Calculated properties

BaMoAsPO8 [Cm] | DFT (PBE) (remark: doubtful: it includes the strain energy of another functional's geometry) | energy of mixing from BaMoP2O8 and BaMoAs2O8 in the C2/m structure: 5.405 meV/atom